Calculated properties

formula  space group  system  functional  remark  result
titanium zinc cobalt nitride (Ti12Zn11CoN4)  No. 166  -  GGA-PBEsol  -  density of states within about 0.4 eV of the Fermi level 0.727 states/eV per atom
Zr3TiAs4  P3m1  neutral Zr vacancy (site 3 of 3), 32-atom cell, from the pure elements  DFT-LDA  doubtful: it includes the strain energy of another functional's geometry  formation energy 3.57 eV
zirconium ruthenium germanide (Zr4Ru7Ge6)  No. 229  neutral Ru vacancy (V(Ru)) (12-fold site), 34-atom host supercell  HSEsol  -  density of states within about 0.4 eV of the Fermi level 0.339 states/eV per atom
Hf2TiC2  C2/m  (001) surface, 17.6 Å film  r2SCAN+rVV10  -  work function 2.92 eV